{"compound": "monoclinic HfO2", "space_group": "P21/c", "system": "La on Hf's site next to a vacancy of O, on the O site with 3 Hf neighbours at a mean 2.08 Å, net spin 1 μB at charge 0 and 0 μB at charge -1", "method": "DD-r2SCAN", "remark": "the host also self-traps holes; such values missed their lab check", "vertical emission energy for recombination of a valence band hole with the defect in charge state -1 [eV]": 4.14, "vertical optical ionization energy, hole to the valence band, initial charge state 0 [eV]": 6.05}